{"formula": "Pt", "sg": "Fm-3m", "case": "Sb substituting for Pt, 1 in 27", "xc": "rev-vdW-DF2", "electronic density of states near the Fermi level (within about 0.4 eV) [states/eV per atom]": 1.367}
{"formula": "TiNbGaC", "sg": "No. 186", "case": "aluminum atom occupying a gallium lattice site, 25% Al", "xc": "PBEsol", "electronic density of states near the Fermi level (within about 0.4 eV) [states/eV per atom]": 0.337}